First-principles data

Y6AuP2Se3 [C2/m] / r²SCAN / unscreened Drude plasma energy: 2.41 eV / lowest principal unscreened plasma frequency: 1.74 eV / lowest plasmon frequency: 16.09 eV / solar energy absorption of an opaque layer: 57 % / luminous transmittance T_lum for a 10 nm thin film: 64 % / spectral extent of optical hyperbolicity: 0.00 eV
Sc2NiSn [P21/m, monoclinic] / r²SCAN / unscreened Drude plasma energy: 1.87 eV / lowest principal unscreened plasma frequency: 1.70 eV / lowest plasmon frequency: 14.20 eV / localised surface plasmon Q factor (−ε1/ε2) for 633 nm light: 0.03 / solar energy absorption of an opaque layer: 47 % / luminous transmittance T_lum for a 10 nm thin film: 29 %
LaCu2Al9 [I41/amd, tetragonal] / r²SCAN / unscreened Drude plasma energy: 4.26 eV / lowest principal unscreened plasma frequency: 3.62 eV / lowest plasmon frequency: 14.76 eV / localised surface plasmon Q factor (−ε1/ε2) for 633 nm light: 1.0 / solar energy absorption of an opaque layer: 22 % / luminous transmittance T_lum for a 10 nm thin film: 16 %
Mg6Ir5In [Cmmm, orthorhombic] / r²SCAN / unscreened Drude plasma energy: 4.85 eV / lowest principal unscreened plasma frequency: 3.92 eV / lowest plasmon frequency: 15.69 eV / localised surface plasmon Q factor (−ε1/ε2) for 633 nm light: 0.58 / solar energy absorption of an opaque layer: 32 % / luminous transmittance T_lum for a 10 nm thin film: 26 %